DFT results

RPBE at r2SCAN's lattice predicts that the Hᵢ-Hᵢ complex in MgO (charge 0, C3v symmetry, local vibrational mode: the 2nd highest of 4, a hindered rotation of H2, far from harmonic, 2-fold degenerate) (remark: the structure may be metastable in r2SCAN; the structure changed as it relaxed) has a harmonic vibrational frequency (78-site supercell, single k-point) of 1574 cm-1.

r2SCAN + dilute-defect thermodynamics with r2SCAN vibrations gives a Va_{Os} center in OsSi (space group Pm3̄m) (remark: this method missed its lab check on diffusion in compounds; uses lower magnetic states in which it wasn't relaxed) a log₁₀ of the thermal-equilibrium defect concentration per lattice site at 400 °C at exact stoichiometry of -6.5, a log10 of the equilibrium defect site fraction (per lattice site) at 400 °C, 0.2 at.% Os excess of -10.6 and a log10 of the equilibrium defect site fraction (per lattice site) at 400 °C, 0.2 at.% Si excess of -2.4.

transition-state theory on HSE06-D3(BJ)//r2SCAN+rVV10 gives the reaction O-H* + AlEt3 → O-AlEt2* + C2H6 (first ligand exchange) on a-HfO₂ with 6.7 OH/nm² (A = 1.19 nm² per surface cell) (remark: r2SCAN+rVV10 missed its lab check on barriers; one patch of a glass that a learned potential made) a log10(k/s⁻¹) from the adsorbed state at 100 °C of 5.6, a log10(k/s⁻¹) from the adsorbed state at 200 °C of 7.0, a log10(k/s⁻¹) from the adsorbed state at 300 °C of 7.8 and a log10(k/s⁻¹) from the adsorbed state at 400 °C of 8.4.

DFT-HSE06 predicts that interstitial Cl in CaF2 (space group Fm-3m) has a shortest Cl–F bond length, q = +1 of 1.77 Å and a shortest Cl–Ca bond length, q = -1 of 2.57 Å.

r2SCAN+rVV10 gives an inhibitor layer of CF3COOH (bound by CF3COOH + OH* → C2O2F3* + H2O) on amorphous SiO2 with 4.1 OH per nm² (1.45 nm² cell, 0.7 molecules per nm²) (remark: one patch of a glass that a learned potential made; the slab has a lower form) a vdW surface coverage fraction of 0.17, a widest opening diameter of 10.9 Å and a mean z_top of the molecules above the surface of 2.2 Å.

DFT (LDA) gives O-deficient, Ba-doped monoclinic HfO₂ (P21/c), 3.12% of cation sites holding Ba and 1.56% of O sites empty for charge neutrality (in-plane cell vectors of the polar phase's (111) plane scaled by +2% biaxial strain, own orientation of lowest energy, one special quasi-random Hf₃₁BaO₆₃ cell) (remark: not checked against measurements) a shortest pseudocubic lattice parameter of 4.898 Å, an intermediate pseudocubic lattice parameter of 5.067 Å and a longest pseudocubic lattice constant of 5.271 Å.

harmonic transition-state theory on r2SCAN+rVV10//rev-vdW-DF2 gives the reaction CH3CCH* → CH3CC* + H* on Ni(111) (remark: the same calculation in rev-vdW-DF2 missed its lab check on barriers) a log10 of the forward rate constant in s⁻¹ at 200 °C of 3.6, a log10 of the forward rate constant in s⁻¹ at 300 °C of 5.4, a log10 of the forward rate constant in s⁻¹ at 400 °C of 6.7, a log₁₀(k_−1/s⁻¹), reverse step, per site with θ = 1 for each reacting adsorbate, T = 300 °C of 6.7 and a common logarithm of the reaction probability per molecule striking the surface from the gas at 300 °C of 0.0.

ωB97M-V//ωB97X-D3(BJ) predicts that the unimolecular decomposition MoO₂Br₂⁻ → Br + MoO₂Br⁻ in vacuum (remark: not checked against measurements; unsure, as CCSD(T) disagrees; a ground state's spin is unsure) has a dissociation energy at 0 K of 3.64 eV.

r2SCAN+rVV10 on rescaled PBEsol geometries predicts that the A-B-A-B sequence of close-packed steps on the (0001)-oriented surface of Ti (space group P6₃/mmc) (non-reconstructed (011̄9) vicinal with single-height steps separating terraces of width 11.3 Å, per-step average over the alternating pair) (remark: this method missed its lab check; run without spin, though a magnetic state lies lower) has an energy to form one repeat length of step edge of 226 meV and a ledge energy per unit length of 77.1 meV/Å.

B2GP-PLYP-D3(BJ)//ωB97X-D3(BJ) gives the gas-phase dissociative electron attachment e⁻ + RhCp(CO)(SMe2) → Rh(CO)(SMe2) + Cp⁻ (remark: not checked against measurements) a thermodynamic energy threshold E_thr at 0 K of 1.81 eV.

RPBE ΔSCF on r2SCAN+rVV10 geometries gives a Cl atom (bonded to 3 Cu of the surface) of reacted ClF (split into F (on Cu) and Cl (on Cu)) on bare Cu(111) (coverage 1.14 per nm²) (remark: its lab check passed, but had no case like this; other products may be lower) an EB(Cl 2p3/2) (EF = 0, calibrated to one experimental line) of 198.37 eV.

rev-vdW-DF2 predicts that Al(C₂H₅)I adsorbed on θ-CuAl₂(001) with Al termination has a minimum Al-Al bond length between adsorbate and surface of 2.61 Å, a shortest I-Al distance (adsorbate I, surface Al) of 2.80 Å, an internal Al-C bond length of the adsorbate of 1.99 Å, an internal C-H bond length of the adsorbate of 1.10 Å, a carbon–carbon bond length in the adsorbate of 1.53 Å and an internal Al-I bond length of the adsorbate of 2.72 Å.